First-principles data

PBEsol predicts that diffusion of the pair of substitutional Zn and a vacancy on Al sites along the Σ3 (112)[1-10] symmetric tilt grain boundary in CsCl-type IrAl (remark: not checked against measurements) has a segregation energy from the same defect in bulk IrAl (negative if bound) of 0.34 eV.